Calculated properties

According to ωB97M-V//ωB97X-D3(BJ), Ga(CH$_3$)$_3$ + BH$_3$ → GaH(CH$_3$)$_2$ + BH$_2$CH$_3$ (gas-phase ligand exchange) (remark: not checked against measurements) has an enthalpy change of the reaction at 298 K of -24.5 kJ/mol, a Gibbs free energy of reaction at 100 °C and 1 bar of -32.4 kJ/mol, a Gibbs free energy of reaction at 200 °C and 1 bar of -34.9 kJ/mol, a Gibbs free energy of reaction at 300 °C and 1 bar of -37.4 kJ/mol and a Gibbs free energy of reaction at 400 °C and 1 bar of -39.9 kJ/mol.
According to r2SCAN-D4/SMD//B3LYP-D4, the aqueous cleavage of the Si-N bond of Si(NH2)F2-NH2 (a cluster model of silicon nitride) by HF with H3O⁺ (3 further explicit waters, etchant at 1 mol/L, its parts already together, associative path) (remark: this method missed its lab check; ωB97M-V's Si-N barriers are far below those from measured etch rates) has a Gibbs free energy of activation ΔG‡ at 25 °C for the greatest climb from the reactants or any previously reached minimum of 72.6 kJ/mol and a log10 k (Eyring, per bond, k in s⁻¹, 25 °C, 1 M preassociated etchant) of 0.1.